formula; system; theory; remark; result
amorphous Si74Al26 oxynitride with 8% N; -; r2SCAN with HSE06's shift; a learned potential made the glass; "calculated Tauc gap 6.132 eV; refractive index at 633 nm 1.532"
amorphous Al69Si31 oxynitride with 32% N; -; r2SCAN+rVV10; "a learned potential made the glass; this method failed its lab check; its conductivities tend to be low"; "Allen-Feldman thermal conductivity at 300 K 1.36 W/(m K); thermal diffusivity at 300 K 0.589 mm²/s"
amorphous HfO2; Os on Hf's site, mean over sites, Fermi level at the valence band's top, against hcp Os and hcp Hf; DFT (r2SCAN); "the same calculation in HSE06 failed its lab check; a learned potential made the glass"; "formation energy (charge +2) 6.17 eV; formation energy (charge +1) 7.25 eV; formation energy (charge 0) 9.33 eV; formation energy (charge -1) 12.07 eV; formation energy (charge -2) 15.26 eV"
amorphous Sn76Si24 oxide; -; r2SCAN+rVV10; a learned potential made the glass; "electronic dielectric constant 3.67; static dielectric constant 11.8"